Simulation summary

rutile TiO2 (space group P42/mnm), Mn on Ti's site, net spin 3 μB at charge 0 and 4 μB at charge -1 by HSE06 + one-dimensional multiphonon theory (remark: depends on the cell's size; the host also self-traps holes; other routes probably dominate; such values missed their lab check badly, and real capture can be far faster) => direct multiphonon capture cross-section at 300 K (hole capture at charge -1) 5.9e-20 cm², direct multiphonon capture cross-section at 150 K (hole capture at charge -1) 6.5e-20 cm², direct multiphonon capture cross-section at 450 K (hole capture at charge -1) 6e-20 cm², direct multiphonon capture coefficient at 300 K (hole capture at charge -1) 4.3e-13 cm³/s, activation energy of the capture cross-section near 300 K (hole capture at charge -1) 0.00 eV
cubic Y2O3 (space group Ia-3), Co_i by r2SCAN with HSE06 band edges (remark: a lower state may be missing; less sure for a partly filled d or f shell; a charge may not be stable; the carriers may be the host's own; the host's gap may be too narrow) => transition level above valence band (-1/-2) 5.55 eV, transition level below conduction band (-1/-2) 0.10 eV
amorphous ternary oxide containing gallium and zinc in a mole ratio of 1 to 5, O atom (neighbours Ga at 1.84 Å (which has 4 O), Zn at 1.88 Å (4 O), Zn at 1.91 Å (4 O)), quenched sample no. 4, free of defects, convolved with a 1 eV broadening function, energies calibrated on the observed peak of ZnO by LAK with a full core hole on r2SCAN geometries (remark: such values missed their lab check; a learned potential made the glass) => onset of the O K-edge absorption (where the cross-section reaches 0.25 Mb) 532.09 eV, centroid of the O K-edge absorption (over 528 to 548 eV) 538.62 eV, peak energy of the O K-edge absorption (the only peak) 536.6 eV
C dangling bond (backed by three Si, a C adatom over a second-layer C) with added NH2 near the interface of SiO2 on the polar faces of 4H-SiC, 0.4 Å deep in amorphous SiO2 measured from interface 1, SiO2 on the (0001) Si face of 4H-SiC by TASK (remark: one site in one model; a lower structure may be missing; the passivant also bonds to other atoms; the defect moves or rebonds away from this site; its depth differs with its charge; the same calculation in HSE06 missed its lab check) => transition level above valence band of 4H-SiC (+1/0) 1.37 eV
F loss from TaF5* to give TaF4* and F* on the Si-terminated (10-12) facet of TaSi2 already carrying 15.7 Si adatoms per nm², supercell area of 1.53 nm² by r2SCAN+rVV10//rev-vdW-DF2 (remark: the same calculation in rev-vdW-DF2 missed its lab check on clean surfaces' barriers; the layer has a lower arrangement that the search missed; the surface itself rearranges; the layer is metastable) => energy of the transition state relative to the gas-phase reactant -1.16 eV, energy of the transition state less that on the clean surface, both relative to the gas -0.66 eV
extra Y atom in fluorosilicate glass (SiOF) with 7% F, +2 charge state, Fermi level at the middle of the gap, averaged over supercells using the most stable site in each by r2SCAN+rVV10 on r2SCAN geometries (remark: not checked against measurements; the glass is a bond-switching model) => solution energy (against bulk Y) -0.15 eV, solution energy (against a free Y atom) -4.48 eV
cubic C (space group Fd-3m), (Ge_C + V_C) complex, charge state 0, total spin 1, approximate point group D3d by DD-PBE0 on HSE06 geometries (remark: such values missed their lab check; not corrected for spin contamination) => zero-field splitting D (spin-spin part only) 1092 MHz, size of the zero-field splitting E (spin-spin part only) 0.00 MHz
bare Pt(111), ordered monolayer of the carboxylic acid C11H5F17O2 (R-COOH → RCOO* + ½ H2, R = 1H,1H,2H,2H-perfluorodecyl), 3.75 molecules per nm², 1 per cell by r2SCAN+rVV10 on rev-vdW-DF2 geometries (remark: this kind of calculation missed its lab check; such changes were mostly too negative) => change in work function on coating 0.15 eV
bare Cu(111) surface, S atom (bonded to H and C, and to Cu of the surface) of intact adsorbed HexSH, 0.67 nm⁻² coverage by r2SCAN+rVV10 => bond length S-H 1.35 Å, bond length S-C 1.84 Å, bond length S-Cu (to the surface) 2.31 Å, height above the adsorbate-free surface's top heavy atom 2.4 Å
cubic CoSi2 (space group Fm-3m), randomly distributed substitutional Zn on Co sites, 5.8 defects per 100 lattice sites, i.e. 17% of the Co sublattice by r2SCAN on PBEsol geometries => density of states at the Fermi level 0.18 states/(eV atom)
HfZrO4 (space group Pc), Au on Hf's site, net spin 0 μB at charge +1 and 1 μB at charge 0 by hybrid DFT (HSE06) (remark: such barriers missed their lab check, and real ones can be far lower) => Marcus capture barrier (electron capture at charge +1) 1.23 eV
gaseous Ge(NCO)4, name: tetrakis(isocyanato)germane by binary-encounter-Bethe (BEB) theory on G0W0 levels//ωB97X-D3(BJ) (remark: not checked against measurements) => total electron-impact ionization cross section at 100 eV 19.8 Å², total electron-impact ionization cross section at 200 eV 16.9 Å², total electron-impact ionization cross section at 500 eV 10.5 Å², total electron-impact ionization cross section at 1000 eV 6.51 Å²
an O vacancy with added S near the interface of amorphous HfO2 on amorphous In2O3, 2.4 Å into the amorphous In2O3 from interface 1 by hybrid DFT (HSE06) (remark: one site in one model; this method missed its lab check) => isotropic S-33 hyperfine coupling of the atom with the most spin (charge state +3) 114.2 MHz
gas-phase dissociative ionization e⁻ + Mg(EtCp)F → MgF⁺ + EtCp + 2 e⁻ by ωB97M-V//ωB97X-D3(BJ) (remark: not checked against measurements) => thermochemical threshold energy at 0 K 11.25 eV
Ge(001) surface with a 2×1 surface unit cell and Cl termination, reaction PH3(g) + Cl* → PH2* + HCl(g) (exchange with a surface group; the two bonds swap partners) at a surface Ge atom, 2.56 nm² supercell by rev-vdW-DF2//r2SCAN+rVV10 (remark: not checked against measurements) => activation barrier (from the adsorbed state) 0.48 eV, transition-state energy (relative to the separated reactants) 0.36 eV, reverse barrier (from the adsorbed products) 0.28 eV, overall barrier (largest rise from any state to a later one, desorption included) 0.48 eV
amorphous ternary oxide containing gallium and zinc in a mole ratio of 2 to 1, Ga atom (bonded to 4 O; 3.67 Å from the defect) at interstitial H (charge -1; as H on metal; nearest metals Ga at 1.6 Å, Ga at 2.7 Å, Zn at 2.8 Å, Zn at 3.0 Å and Ga at 3.0 Å) by DFT (r2SCAN) (remark: such values missed their lab check; a learned potential made the glass; usually not the lowest form at this charge; includes a lasting rearrangement of the glass) => quadrupole coupling C_Q of ⁷¹Ga -15.6 MHz, field-gradient asymmetry η 0.67
α-MoO3(010)-supported Mo_5 cluster (bare support), not reacted with the substrate by rev-vdW-DF2 (remark: the same calculation in r2SCAN+rVV10 missed its lab check; an atom lies within the surface; a larger cell may hold a lower, longer shape) => energy of the heaped or upright form less the flat-lying form -0.60 eV
the reaction CH3C(CH)O* → CH2C(CH)O* + H* on Al/Ru-terminated RuAl(110) by r2SCAN+rVV10//rev-vdW-DF2 (remark: not checked against measurements; the slab's lower magnetic state isn't used) => reaction energy (each species adsorbed separately) -0.11 eV
gas-phase formation of TiCl3I and Al(CH3)I2 from Ti(CH3)Cl3 and AlI3 via ligand exchange by PW6B95-D3(BJ) on a saddle from the learned potential OrbMol-v2 (remark: not checked against measurements; DFT didn't confirm this saddle) => transition-state electronic energy relative to the separated reactants (singlet path) 2.5 kJ/mol
Co on Si's site near the interface of pseudomorphic Si0.75Ge0.25 on Si(001), 2.1 Å into the Si0.75Ge0.25 from interface 1, at a site bonded to 4 Si by hybrid DFT (HSE06) (remark: one site in one model) => vertical level above valence band of Si0.75Ge0.25 (charge -1 to -2) 0.81 eV, relaxation energy after the vertical transition (charge -1 to -2) 0.11 eV, vertical level above valence band of Si0.75Ge0.25 (charge -2 to -1) 0.58 eV, relaxation energy after the vertical transition (charge -2 to -1) 0.11 eV, mass-weighted displacement ΔQ between the charge states (-1/-2) 1.8 amu^½ Å
α-PbO2-type TiO2 with 4 P for Ti and 1 Ti vacancy in 12 formula units, lowest arrangement found, stress-free by DFT (LDA) (remark: the same calculation in r2SCAN+rVV10 missed its lab check; the rutile cell is partly reconstructed; the α-PbO2-type cell is probably only metastable; the α-PbO2-type cell is partly reconstructed; these methods wrongly put other TiO2 phases below rutile; the α-PbO2-type cell's phonons weren't tested) => energy relative to the rutile phase 189.2 meV per formula unit
non-crystalline In–Ga–Zn oxide with [In]:[Ga]:[Zn] = 1:1:4, O atom (bonded to 1 Ga and 2 Zn; 2.65 Å from the defect) at an O vacancy holding two H (charge 0; as two H on metals; the missing O was bonded to 2 In and 2 Zn; nearest metals In at 2.0 Å, Zn at 2.1 Å, Zn at 2.2 Å, In at 2.9 Å and Ga at 3.1 Å) by DFT (r2SCAN) (remark: such values missed their lab check; a learned potential made the glass) => quadrupole coupling C_Q of ¹⁷O 4.78 MHz, field-gradient asymmetry η 0.19
hydroxylated wz-ZnO(0001) (5.6 μ-OH nm⁻²), surface O atom (bonded to H and 2 Zn; accepting an H bond from O; 0.3 Å above the adsorbate-free surface's top heavy atom) beside intact adsorbed SiH2Cl2, 0.92 nm⁻² coverage by r2SCAN ΔSCF on r2SCAN+rVV10 geometries (remark: its lab check passed, but had no case like this; the slab has an unscreened polarization field; the slab's own field lowers the top's lines by roughly 0.2 eV against the substrate's; at best metastable, as a reacted form is lower; a bond of the surface opens) => core-level O 1s binding energy (from the vacuum level of the adsorbate-free surface, calibrated to one measured line) 534.49 eV, core-level O 1s binding-energy shift (relative to the substrate's own line) 1.22 eV, initial-state part of the O 1s shift (relative to the substrate's own line) 0.12 eV
monoclinic Ga2O3, C_i, charge +1, spin 1/2, about C1 symmetry, nucleus: C with 2 O at 1.34 to 1.40 Å and 1 Ga at 1.89 Å, part of the defect and with the most spin by r2SCAN on HSE06 geometries (remark: this charge is never the stable one) => net spin on the atom (in its Voronoi cell) 0.658 electrons